monoclinic Cs$_4$IrO$_4$(010) surface in C2/m (10.0 Å slab) was studied in HSE06 (remark: doubtful), where its calculated bandgap equals 1.78 eV.
Within LDA, Hf substituting for Ga in FeCo2Ga in Fm-3m (12.5% Hf) is found to have a density of states N(E) averaged over approximately E$_F$ ± 0.4 eV of 0.761 states/eV per atom, a spin polarization near the Fermi level of -39.53 %, a cell spin magnetic moment of 39.12 Bohr magnetons and a maximum atom-resolved spin moment of 2.718 Bohr magnetons.
Ta substituting for Ti (site 2 of 2) in Ti4GaC2As in P-6m2 (1 in 16) was studied in PET-MAD-S 1.6 (machine-learned potential), where its substitutional energy equals 0.27 eV.
The neutral V$_{\mathrm{N}}$ defect (site 6 of 6) in orthorhombic Sc$_3$In$_2$GaN$_6$ in Amm2 (periodic cell with 24 atoms) was studied in r²SCAN, where its calculated widest gap in the density of states around E$_F$ equals 0.536 eV and its calculated energy gap between occupied and unoccupied states equals 0.000 eV.